According to r2SCAN+rVV10, PaF5 (space group I422) has a theoretical V(dE_g/dV) of -4.86 eV, a pressure coefficient of the energy gap (dE_g/dp) of 30.0 meV per GPa and a theoretical volume deformation potential of the minimum direct band gap of -5.04 eV.
At the r2SCAN level, elpasolite Cs₂NaScF₆ shows a theoretical V(dE_g/dV) of -0.63 eV, a pressure coefficient of the energy gap (dE_g/dp) of 15.3 meV per GPa and a theoretical volume deformation potential of the minimum direct band gap of -0.95 eV.
According to r2SCAN+rVV10, CaHfN₂ (space group R-3m, No. 166) has a theoretical V(dE_g/dV) of 1.97 eV, a pressure coefficient of the energy gap (dE_g/dp) of -10.7 meV per GPa and a theoretical volume deformation potential of the minimum direct band gap of 2.24 eV.
At the r2SCAN level, tetragonal lanthanum oxyfluoride shows a theoretical V(dE_g/dV) of -1.58 eV, a pressure coefficient of the energy gap (dE_g/dp) of 13.8 meV per GPa and a theoretical volume deformation potential of the minimum direct band gap of -1.58 eV.
At the r2SCAN level, K3RhF6 (space group Fm-3m) shows a theoretical V(dE_g/dV) of -1.79 eV, a pressure coefficient of the energy gap (dE_g/dp) of 41.4 meV per GPa and a theoretical volume deformation potential of the minimum direct band gap of -1.79 eV.
At the r2SCAN level, Th₂VS₅ (space group C2/c, No. 15) shows a theoretical V(dE_g/dV) of 2.75 eV, a pressure coefficient of the energy gap (dE_g/dp) of -30.6 meV per GPa, a theoretical volume deformation potential of the minimum direct band gap of 2.75 eV and an increase in the magnetic moments when the cell volume grows by 1% of 0.25 %.
According to r2SCAN, SrPbTe₂ (space group R-3m, No. 166) has a theoretical V(dE_g/dV) of -0.19 eV, a pressure coefficient of the energy gap (dE_g/dp) of 4.9 meV per GPa and a theoretical volume deformation potential of the minimum direct band gap of -0.19 eV.
According to r2SCAN+rVV10, europium(II) sulfate (space group Cmcm, No. 63) has a theoretical V(dE_g/dV) of -1.00 eV, a pressure coefficient of the energy gap (dE_g/dp) of 16.1 meV per GPa, a theoretical volume deformation potential of the minimum direct band gap of -1.00 eV and an increase in the magnetic moments when the cell volume grows by 1% of 0.00 %.